First-principles data

## HfTi2MoN4 (space group P-3m1)
DFT-PBEsol results
bulk modulus B: 292 GPa

## ZnCd5Se3Te3 (space group Pm)
Stillinger-Weber (force field) results
Hill-averaged shear modulus GH: 24.43 GPa
modulus of elasticity (Hill average): 62.96 GPa
νH: 0.289
longitudinal wave velocity of the polycrystalline aggregate: 3.765 km/s
aggregate shear-wave velocity VS: 2.052 km/s
elastic-constant Debye temperature TD: 219.9 K

## trigonal RhKSe2 (space group P-3m1), (10-10)-oriented surface, thickness t = 9.9 Å
DFT-HSE06 results
surface energy: 0.5 J/m²

## monoclinic Cd2Mg2Se3Te (space group C2)
DFT-PBEsol results
formation energy per atom: -0.8 eV atom⁻¹

## cubic Ni7Zr4Ge6 (space group Im-3m), substitutional antimony on the germanium site, sublattice concentration 1/12
PET-OMat-S (machine-learned potential) results
substitution energy E_sub: 0.6 eV

## chalcopyrite SnCdP2 (space group I-42d), substitutional molybdenum on the tin site, sublattice concentration 1/8
DFT-PBEsol results
remark: doubtful: the moment doesn't fit the electron count, so bands are partly filled on this k-mesh
net spin magnetisation per cell: 1.116 Bohr magnetons
max. atomic spin moment ms: 0.509 Bohr magnetons

## tetragonal Ga3ZnAg4La2 (space group P-4m2), neutral zinc-on-silver antisite defect (site 2 of 3), 30-atom supercell, referenced to the pure elements
DFT-PBEsol results
defect formation enthalpy ΔHf: -0.2 eV

## orthorhombic Ga3ZnAu4Ba2 (space group C222), substitutional silicon on the gallium site (4-fold site), sublattice concentration 1/9
r2SCAN+rVV10 results
substitution energy E_sub: 0.2 eV

## monoclinic TlCs2H3F6 (space group C2/m)
WC results
largest normal-mode wavenumber at the simulation cell's Brillouin-zone center: 1784 cm⁻¹
enthalpy of mixing ΔH_mix from the R-3m end members CsHF2 and TlHF2: -0.162 meV atom⁻¹

## rhombohedral Pd3Ca2Si (space group R-3m), neutral calcium vacancy, supercell size: 24 atoms
MS0 results
average DOS within approximately ±0.4 eV of the Fermi level: 0.326 states/eV per atom

## orthorhombic CdMgSTe (space group I212121), substitutional chlorine on the sulfur site, sublattice concentration 1/8
DFT-HSE06 results
calculated largest gap near EF: 1.947 eV
calculated energy gap between occupied and unoccupied states: 0.000 eV

## rhombohedral Zn3Hg2Se3Te2 (space group R3m)
DFT-PBEsol results
bulk modulus B: 52 GPa

## trigonal IrZr6Sb2 (space group P31m), neutral antimony vacancy, supercell size: 27 atoms
MGGAC results
average DOS within approximately ±0.4 eV of the Fermi level: 0.842 states/eV per atom

## rhombohedral Ni4PtFe3 (space group R-3m)
DFT-r2SCAN results
lattice constant a: 5.110 Å
lattice parameter c: 12.56 Å

## monoclinic Sn2Ge7Si7 (space group Pm), substitutional arsenic on the tin site (next to 3 Ge and 1 Si), sublattice concentration 1/4
DFT-PBEsol results
substitution energy E_sub: 0.1 eV

## CrAl3 (space group P63/mmc), (0001) surface, 6.8 Å film
CHGNet 0.3.0 (machine-learned potential) results
surface energy: 0.6 J/m²

## trigonal Ti2HfTe6 (space group P-31m)
DFT (LDA) results
average DOS within approximately ±0.2 eV of the Fermi level: 0.496 states/eV per atom

## zinc blende InN, substitutional silver on the indium site, sublattice concentration 1/16
BLYP results
net spin magnetisation per cell: 2.072 Bohr magnetons
max. atomic spin moment ms: 0.369 Bohr magnetons

## rhombohedral GaCdSbSe (space group R3m), substitutional tellurium on the antimony site, sublattice concentration 1/13
SevenNet-l3i5 (machine-learned potential) results
substitution energy E_sub: -0.3 eV

## HfTa4Nb2C7 (space group P-1), neutral Nb vacancy, 28-atom cell, from the pure elements
r2SCAN+SOC results
defect formation enthalpy ΔHf: 4.4 eV

## orthorhombic GaIn6PAs6 (space group Imm2), neutral arsenic vacancy (site 6 of 6), 28-atom supercell, referenced to the pure elements
TM results
remark: doubtful: it includes the strain energy of another functional's geometry
defect formation enthalpy ΔHf: 2.2 eV

## Ba2LaRuO6 (space group R-3), Ge substituting for Ru, 1 in 4
r2SCAN+rVV10 results
remark: not the ground state
net spin magnetisation per cell: 8 Bohr magnetons
max. atomic spin moment ms: 1.612 Bohr magnetons

## cubic AuPd7 (space group Fm-3m), substitutional lithium on the palladium site (next to 2 Au and 10 Pd), sublattice concentration 1/28
DFT-r2SCAN results
average DOS within approximately ±0.4 eV of the Fermi level: 1.381 states/eV per atom

## A15 Nb3Ge (space group Pm-3n), substitutional aluminum on the niobium site, sublattice concentration 1/24
DFT-HSE06 results
substitution energy E_sub: -0.4 eV